Simulation summary

unimolecular decomposition of the free CH2FBr cation to F + CH2Br⁺ by ωB97M-V//ωB97X-D3(BJ) (remark: not checked against measurements) => dissociation energy at 0 K 2.56 eV
gas-phase dissociation AlCl(OtBu)⁺ (rearranged) → Al(OtBu) + Cl⁺ by ωB97M-V//ωB97X-D3(BJ) (remark: not checked against measurements) => dissociation energy at 0 K 8.98 eV
unimolecular decomposition of the free C2F5Cl cation to Cl + C2F5⁺, parent molecule: chloropentafluoroethane by ωB97M-V//ωB97X-D3(BJ) (remark: not checked against measurements) => dissociation energy at 0 K 0.94 eV
gas-phase dissociation HfBr(NMe2)2⁻ → HfBr(NMe2)⁻ + NMe2 by ωB97M-V//ωB97X-D3(BJ) (remark: not checked against measurements) => dissociation energy at 0 K 3.67 eV
gas-phase dissociation TiCpH2⁻ → TiH2⁻ + Cp by ωB97M-V//ωB97X-D3(BJ) (remark: not checked against measurements; a ground state's spin is unsure) => dissociation energy at 0 K 4.49 eV
gas-phase fragmentation of BBr2(SH)⁺ to Br⁺ and neutral BBr(SH) by ωB97M-V//ωB97X-D3(BJ) (remark: not checked against measurements) => dissociation energy at 0 K 5.88 eV
the gas-phase dissociation NHF⁻ (in loosely held pieces) → NF + H⁻ by ωB97M-V//ωB97X-D3(BJ) (remark: not checked against measurements) => dissociation energy at 0 K 3.61 eV
gas-phase fragmentation of COBr⁺ to Br⁺ and neutral CO by ωB97M-V//ωB97X-D3(BJ) (remark: not checked against measurements) => dissociation energy at 0 K 3.23 eV
gas-phase dissociation SiH2(OSiMe3)⁻ → SiH(OSiMe3)⁻ + H by ωB97M-V//ωB97X-D3(BJ) (remark: not checked against measurements) => dissociation energy at 0 K 3.25 eV
gas-phase dissociation GaMe2(GeH3)⁻ → GaMe2 + GeH3⁻ by ωB97M-V//ωB97X-D3(BJ) (remark: not checked against measurements) => dissociation energy at 0 K 1.63 eV
the gas-phase dissociation Hdmpd⁺ → dmpd + H⁺, parent molecule: 2,4-dimethyl-1,3-pentadiene, dmpd: 2,4-dimethylpentadienyl radical by ωB97M-V//ωB97X-D3(BJ) (remark: not checked against measurements) => dissociation energy at 0 K 9.19 eV
the gas-phase dissociation HfMe(OMe)⁻ → HfMe + OCH3⁻ by ωB97M-V//ωB97X-D3(BJ) (remark: not checked against measurements) => dissociation energy at 0 K 3.88 eV
gas-phase dissociation TaCl3(OiPr)⁺ → TaCl3 + OiPr⁺ (rearranged) by ωB97M-V//ωB97X-D3(BJ) (remark: not checked against measurements; a ground state's spin is unsure; spin-contaminated) => dissociation energy at 0 K 3.77 eV
gas-phase dissociation InH(NMe2)⁺ → In(NMe2) + H⁺ by ωB97M-V//ωB97X-D3(BJ) (remark: not checked against measurements) => dissociation energy at 0 K 8.10 eV
gas-phase dissociation Hf(NMe2)3(OiPr)⁻ → Hf(NMe2)2(OiPr)⁻ + NMe2 by ωB97M-V//ωB97X-D3(BJ) (remark: not checked against measurements; the ion is at best metastable) => dissociation energy at 0 K 3.23 eV
gas-phase dissociation ZnH(NEt2)⁻ → Zn(NEt2) + H⁻ by ωB97M-V//ωB97X-D3(BJ) (remark: not checked against measurements; the ion is at best metastable) => dissociation energy at 0 K 2.41 eV